MGGAC gives PbI2 (space group Pnma) a directional harmonic mean hole mass ⟨1/m_h*⟩⁻¹ of 1.283 m_0.
EAM (force field) gives Pt2NiAg3 (space group C2/m, No. 12) (lattice parameters set to Pt2NiCu3 values) an isotropic shear modulus μ (Hill approximation) of 83.97 GPa, an E_Hill of 234.6 GPa, a Poisson's ratio (Voigt–Reuss–Hill average) of 0.397, a polycrystalline P-wave velocity of 5.263 km/s, a transverse sound velocity v_t of the polycrystalline aggregate of 2.177 km/s and a θ_D from elastic constants of 319.8 K.